According to r2SCAN with HSE06 band edges, Gd3Si5 on Ge(110) (remark: 4f levels left out) has an electron Schottky barrier of 0.593 eV and a hole Schottky barrier of 0.0596 eV.

At the r2SCAN with HSE06 band edges level, GaTi/ZrO$_{2}$ (remark: a learned potential made the glass; doubtful) shows a hole Schottky barrier of 3.95 eV.

According to r2SCAN+rVV10, Ca$_{3}$WO$_{6}$ (001) (P2$_{1}$/c) deposited on RuSb$_{2}$ (010) (Pnnm), fit 4 has an ideal work of separation of 0.644 J/m2, a minimum interfacial distance of 2.03 Å and an interface dipole Δ of -2.76 eV.

At the r2SCAN+rVV10 level, the ZrO$_{2}$ (001) (tetragonal zirconia structure)–Cd (0001) interface shows an interfacial separation of 2.68 Å.